## gadolinium ruthenium silicide GdRuSi (space group P4/nmm)
DFT (r2SCAN) results
ħω_p: 3.41 eV
vF,rms: 4.26 ×10⁵ m/s
ρ·λ: 19.4 ×10⁻¹⁶ Ω m²
lowest Drude plasma frequency: 3.12 eV
ωp,max: 3.55 eV
figure of merit ρλ along the optimal transport axis: 17.7 ×10⁻¹⁶ Ω m²

## Na2Li5Sn4 (space group R-3m)
DFT (r2SCAN) results
ε2 at 3 eV excluding the intraband (Drude) term: 14
ε2 at 5 eV excluding the intraband (Drude) term: 4.2

## uranium nitride bromide (space group R-3m)
hybrid DFT (HSE06) results
calculated band-gap energy: 1.2 eV

## BaPdSbO6 (space group P312)
DFT (r2SCAN) results
NN Pd–O separation: 1.98 Å
NN Sb–O separation: 1.99 Å
NN Ba–O separation: 2.69 Å

## calcium palladium antimonide Ca2PdSb2 (space group C2/m)
r2SCAN+rVV10 results
number of 4d electrons per palladium atom in filled states: 9.5
DOS-weighted average of E − EF over occupied Pd 4d states: -3.29 eV
number of 5s electrons per antimony atom in filled states: 1.7
DOS-weighted average of E − EF over occupied Sb 5s states: -9.68 eV
number of 5p electrons per antimony atom in filled states: 4.2
DOS-weighted average of E − EF over occupied Sb 5p states: -2.88 eV

## NaPd3Si2 (space group Imm2)
DFT (r2SCAN) results
incompressibility: 115 GPa

## BFeNa3O7Si (space group P21/m)
r2SCAN+U results
total magnetic moment per atom: 0.0 Bohr magnetons per atom

## intermetallic Rh5Pd2Pt5 (space group C2/m)
DFT (r2SCAN) results
magnetic polarization J: 0.45 T
spin polarisation P(EF): 17 %

## tantalum vanadium gallium carbide TaV3Ga2C2 (space group P3m1)
DFT (r2SCAN) results
⟨ε2^inter⟩ (800–2500 nm): 26

## palladium selenide Pd3Se (space group Cmcm)
DFT (r2SCAN) results
real dielectric function ε1(633 nm): -1.2
imaginary part of the relative permittivity at 633 nm: 20

## potassium lead plutonium chloride KPbPu2Cl8 (space group Pmmm)
r2SCAN+rVV10 results
NN Pu–Cl separation: 2.86 Å
NN Pb–Cl separation: 2.97 Å
NN K–Cl separation: 3.08 Å

## Fe5Co2Ni3 (space group C2/m)
DFT (r2SCAN) results
Vzz at the Co nucleus: 1.81 ×10²¹ V/m²
cobalt electric field gradient (EFG) asymmetry parameter: 0.03
Co quadrupolar coupling magnitude: 18.4 MHz
highest zero-field quadrupole resonance frequency of the Co nuclei: 3.94 MHz

## Ta5Mn4Ru (space group P4/mmm)
DFT (r2SCAN) results
PDOS(EF) of tantalum 5d orbitals per eV per atom of Ta: 0.24
PDOS(EF) of manganese 3d orbitals per eV per atom of Mn: 0.22
PDOS(EF) of ruthenium 4d orbitals per eV per atom of Ru: 0.30

## ordered Sr2Cd0.5Zn0.5 (space group P4/mmm)
DFT (r2SCAN) results
average Bader charge of Sr: 0.98 e
average Bader charge of Cd: -1.96 e
average Bader charge of Zn: -1.96 e

## AtLiO6Ra2 (space group Fm-3m)
DFT (r2SCAN) results
m*_DOS (electrons): 0.51 m₀
conduction band effective density of states Nc at 300 K: 9.2e+18 cm^-3
CB1–CB2 separation: 4.61 eV
mh*: 2.8 m₀
hole DOS effective mass: 11 m₀
effective density of states in the valence band at 300 K: 9.2e+20 cm^-3

## intermetallic NdMgCu4 (space group F-43m)
DFT (r2SCAN) results
volume per atom: 16 Å3/atom

## BaCa4Cu2N4 (space group P4/ncc)
DFT (r2SCAN) results
Eg (r2SCAN, no SOC): 0.44 eV

## weberite-type La3TaO7 (space group Cmcm)
DFT (r2SCAN) results
incompressibility: 130 GPa

## Y5NiS4 (space group C2/m)
DFT (r2SCAN) results
NN Y–Ni separation: 2.69 Å
NN Y–S separation: 2.75 Å

## Nb12In3Si (space group Pmmm)
DFT (r2SCAN) results
ε2 at 0.5 eV excluding the intraband (Drude) term: 118
ε2 at 0.75 eV excluding the intraband (Drude) term: 59
ε2 at 1 eV excluding the intraband (Drude) term: 33
ε2 at 1.25 eV excluding the intraband (Drude) term: 33
ε2 at 1.5 eV excluding the intraband (Drude) term: 31
ε2 at 2 eV excluding the intraband (Drude) term: 26

## intermetallic YRhBi (space group Pnma)
DFT (r2SCAN) results
number of 4d electrons per yttrium atom in filled states: 2.0
DOS-weighted average of E − EF over occupied Y 4d states: -2.34 eV
number of 4d electrons per rhodium atom in filled states: 8.5
DOS-weighted average of E − EF over occupied Rh 4d states: -2.23 eV
number of 6s electrons per bismuth atom in filled states: 1.6
DOS-weighted average of E − EF over occupied Bi 6s states: -11.63 eV

## intermetallic Ti5Ir6Zn (space group Immm)
DFT (r2SCAN) results
NN Ti–Ir separation: 2.65 Å
NN Ir–Zn separation: 2.67 Å

## C3H8BrNPd (space group P21/c)
r2SCAN+rVV10 results
NN N–H separation: 1.02 Å
NN H–C separation: 1.08 Å
NN Pd–C separation: 2.10 Å
NN Pd–Br separation: 2.52 Å

## Ge2OSc2Sr2 (space group I4/mmm)
DFT (r2SCAN) results
PDOS(EF) of strontium 4d orbitals per eV per atom of Sr: 0.010
PDOS(EF) of scandium 3d orbitals per eV per atom of Sc: 0.070
PDOS(EF) of germanium 4s orbitals per eV per atom of Ge: 0.002
PDOS(EF) of germanium 4p orbitals per eV per atom of Ge: 0.064
PDOS(EF) of oxygen 2p orbitals per eV per atom of O: 0.008